α-cristobalite SiO2(101) with 4.9 single silanols per nm², band of the O-H stretch of hydrogen-bonded OH bonded to Si (the lower in wavenumber of 2 such; one mode per cell) at the reacting site after the step O-Ru(C5H5)(CO)2* + H2O → O-Ru(OH)(CO)2* + CpH (earlier: RuCpEt(CO)2 binds at O-H and loses Et as C2H6), 1.6 nm² cell by GGA-PBEsol (remark: not checked against measurements; the product may have lower forms) -> infrared intensity (per cell, field normal to the surface) 510 km/mol
otherwise bare Si(001)-2×1, band of the Si-Si stretch of Si bonded to two Si (mixed with the motion of the slab's own bonds; one mode per cell) at the reacting site after the step SiH2* → Si* + H2(g) (bridging the two atoms of one dimer (Si and Si)), supercell cross-section 2.4 nm² by r2SCAN+rVV10 (remark: not checked against measurements; the product may have lower forms) -> infrared intensity (per cell, field normal to the surface) 0.4 km/mol